DFT results

At the PBE0-1/3 level, C12H14MnN4O14 (space group P-1, No. 2) (at a pressure of 1 GPa) shows a theoretical band gap of 2.01 eV.